| formula | space group | method | result |
|---|---|---|---|
| NpSe<sub>2</sub>BrCl | #2 | r2SCAN+rVV10 | electron effective mass m<sub>e</sub>* at 11° to [01−1] 5.5 m_0; electron effective mass m<sub>e</sub>* at 9° to [1−1−1] 8.3 m_0; electron effective mass in a direction tilted 7 degrees from the a axis 24 m_0 |
| Cr-Mn-Ga compound Cr<sub>3</sub>Mn<sub>2</sub>Ga<sub>2</sub> | #166 | r2SCAN + SOC | anisotropy constant K -0.62 MJ/m³; magnetic anisotropy ΔE -0.077 meV per magnetic atom |
| Pt-In compound Pt<sub>5</sub>In | #12 | DFT (r2SCAN) | spectral width of the indefinite-permittivity range 0.00 eV; average imaginary part of the interband relative permittivity (800–2500 nm) 55 |
| Li<sub>4</sub>Np<sub>3</sub>S<sub>8</sub> (lithium neptunium sulfide) | #166 | hybrid DFT (HSE06) | theoretical energy band gap 2.38 eV |
| NaLaCoWO<sub>6</sub> | #4 | r2SCAN+U | AFM–PM transition temperature T<sub>N</sub> 13 K; magnetic transition temperature (MFA) 17 K; Curie–Weiss temperature -14 K; magnon band width 3.1 meV; highest magnon speed 1.9 km/s; spin-wave velocity along the slowest direction 1.4 km/s |
| LaPaPt<sub>2</sub>Ge<sub>2</sub> (lanthanum protactinium platinum germanide) | #164 | DFT (r2SCAN) | average Bader volume of La 22.0 Å^3; average Bader volume of Pa 19.6 Å^3; average Bader volume of Pt 24.3 Å^3; average Bader volume of Ge 19.8 Å^3 |
| PtCr<sub>2</sub>O<sub>6</sub> (platinum chromium oxide) | #58 | r2SCAN+U | Pugh ratio (K/G) 1.96; P-wave velocity V<sub>P</sub> 6.34 km/s; transverse wave speed c<sub>T</sub> 3.50 km/s; average speed of sound 3.90 km/s; Θ<sub>D</sub> 531 K; minimum phonon thermal conductivity 1.6 W/(m K) |
| Ba3V2Se3S4 | P63 | r2SCAN+rVV10 | shortest V–S bond length 2.12 Å; shortest V–Se bond length 2.28 Å; shortest Ba–S bond length 3.08 Å |
| La<sub>2</sub>NiRh<sub>4</sub>Ge<sub>3</sub> (lanthanum nickel rhodium germanide) | #115 | DFT (r2SCAN) | modulus of elasticity in shear 43.5 GPa; modulus of elasticity 118 GPa; ν 0.36; ρ 8.82 g/cc; bulk modulus of elasticity 142 GPa; elastic anisotropy index Aᵁ 0.10 |
| CaCu5-type ThCo<sub>5</sub> | - | DFT (r2SCAN) | smallest cobalt–cobalt separation d<sub>min</sub> 2.46 Å; shortest Th–Co bond length 2.86 Å |
| Mn-Fe-Co compound MnFe<sub>6</sub>Co | #166 | DFT (r2SCAN) | spectral width of the indefinite-permittivity range 0.00 eV; average imaginary part of the interband relative permittivity (800–2500 nm) 34 |
| Ti2Se2S | R-3m | r2SCAN+rVV10 | product of resistivity and electron mean free path along the least favourable axis 72.3 ×10⁻¹⁶ Ω m² |
| Ru<sub>4</sub>Al<sub>3</sub>Ge (ruthenium aluminum germanide) | #47 | DFT (r2SCAN) | electric field gradient V<sub>zz</sub> at Ge -2.65 ×10²¹ V/m²; electric field gradient asymmetry η at the germanium nucleus 0.61; Ge quadrupolar coupling constant C<sub>Q</sub> (absolute value) 12.5 MHz; highest ν<sub>NQR</sub>(Ge) 2.03 MHz |
| Sc-Mg-Ag compound ScMg<sub>6</sub>Ag | #187 | DFT (r2SCAN) | real dielectric function ε<sub>1</sub>(633 nm) -15; dielectric loss factor ε″ at 633 nm wavelength 17 |
| Ba2HfTiO6 | P4mm | DFT (r2SCAN) | average Bader volume of Ba 21.4 Å^3; average Bader volume of Hf 9.8 Å^3; average Bader volume of Ti 7.1 Å^3; average Bader volume of O 13.1 Å^3 |
| Na<sub>2</sub>PdIn<sub>2</sub>O<sub>6</sub> (sodium palladium indium oxide) | #12 | DFT (r2SCAN) | 2p-projected electron count per O site in the occupied bands 4.9; oxygen 2p band centre (filled states only, valence band top at zero) -2.15 eV |
| Tl<sub>2</sub>PbMnO<sub>6</sub> (thallium lead manganese oxide) | #146 | DFT (r2SCAN) | size of the spin moment per manganese atom with spin-orbit interaction included 2.54 μ_B |
| LaPd5Ga7 | Imm2 | DFT (r2SCAN) | lightness in the CIE L*a*b* color space 79; CIELAB a* 1; CIE b* 5; CIELAB chroma 5 |
| Tl<sub>3</sub>YSe<sub>3</sub> (thallium yttrium selenide) | #11 | r2SCAN+rVV10 | average volume per atom 31.3 Å^3/atom |
| Li₃Mn₂US₆ | C2/m | DFT (r2SCAN) | average volume per atom 18.1 Å^3/atom |
| MgAl2 | P63/mmc | DFT (r2SCAN) | product of resistivity and electron mean free path along the least favourable axis 11.1 ×10⁻¹⁶ Ω m² |
| BaMg₂MnH₈ | P4₂/mmc | DFT (r2SCAN) | magnetization M 0.00 Bohr magnetons per atom |
| Tl<sub>6</sub>MnNbS<sub>8</sub> (thallium manganese niobium sulfide) | #215 | r2SCAN+rVV10 | theoretical energy band gap 0.12 eV |
| Pb<sub>2</sub>Cd<sub>3</sub>(SeO<sub>3</sub>)<sub>4</sub>I<sub>2</sub> | #13 | DFT (r2SCAN) | energy above the convex hull 0.0 meV/atom; energy of cohesion 3.50 eV atom⁻¹; ρ 5.61 g/cc; ΔE<sub>f</sub> with SOC -1.050 eV atom⁻¹ |